Cs3RbCd2H8 (P-3m1, #164) / r²SCAN shifted to the HSE06 gap / refractive index in the long-wavelength limit 1.73 / high-frequency dielectric constant ε∞ 2.99 / refractive index n (λ = 589 nm) 1.78 / long-wavelength refractive-index anisotropy 0.010 / birefringence Δn at 589 nm 0.011 / Abbe number Vd 21
C16H13BN2 (P21, #4) / r²SCAN+rVV10 / H–N nearest-neighbor distance 1.01 Å / C–H nearest-neighbor distance 1.08 Å / shortest C–C distance 1.37 Å / B–N nearest-neighbor distance 1.42 Å
Sc4IrPd2Ag (R-3m) / DFT-r2SCAN / plasma frequency 4.74 eV / root-mean-square Fermi velocity 5.55 ×10⁵ m/s / interconnect figure of merit ρλ 12.9 ×10⁻¹⁶ Ω m² / smallest principal plasma frequency 4.61 eV / highest plasma frequency ωp in any direction 4.80 eV / best-axis ρλ 12.6 ×10⁻¹⁶ Ω m²
RhAu5Zn6 (Immm, #71) / DFT-r2SCAN / atomic volume 15.2 Å³/atom
Mg2Pd3Cu2 (C2/m, #12) / DFT-r2SCAN / calculated Eg 0.00 eV
HfZrSbP (P-3m1) / DFT-r2SCAN / shear modulus μ 73.9 GPa / Young's modulus (Y) 185 GPa / Poisson ratio (ν) 0.25 / ρ 8.38 g/cm3 / bulk modulus (K) 124 GPa / universal elastic anisotropy (AU) 0.75
Fr2NiPo2 (Immm, #71) / r²SCAN+rVV10 / atomic volume 40.2 Å³/atom
CuCr2PuO8 (Cmmm, #65) / r²SCAN+U / worst-axis ρ0λ 79.3 ×10⁻¹⁶ Ω m² / degree of transport spin polarisation 100 %
CaPaUS6 (P-31c, #163) / r²SCAN+rVV10 / E_hull 78 meV/atom / atomisation energy per atom 5.51 eV atom⁻¹ / ρ 4.85 g/cm3 / E_form (SOC) -1.799 eV atom⁻¹
Sc5Mg4Ag (P4/mmm) / DFT-r2SCAN / volume magnetization μ0M 0.013 T / P(EF) -2 %
CsNaSiH6 (P312, #149) / DFT-r2SCAN / formation energy from the elements -0.16 eV atom⁻¹
Ni2AuGa2 (P4/mbm) / DFT-r2SCAN (remark: metallic, and in good metals electrons carry most of the heat) / Pugh's ratio B/G 3.19 / vl 4.51 km s⁻¹ / transverse wave speed cT 2.12 km s⁻¹ / average sound velocity 2.39 km s⁻¹ / Debye temp. 300 K / κL,min 0.87 W m-1 K-1
Mg3PdPt2 (Cmmm, #65) / DFT-r2SCAN / ε′(633 nm) -10 / imaginary part of the dielectric function at 633 nm 14
ScRhSb (Pnma, #62) / DFT-r2SCAN / formation energy from the elements -0.99 eV atom⁻¹
Sr3LuRhO6 (R-3c, #167) / r²SCAN shifted to the HSE06 gap / ordinary index no at 589 nm (E ⊥ c) 2.04 / refractive index along the c axis at 589 nm 2.17
CsSeH (P21/m) / r²SCAN+rVV10 / electron m* (∥ a) 0.19 m₀ / electron effective mass perpendicular to the ab plane 1.1 m₀ / conduction-band effective mass along b 1.1 m₀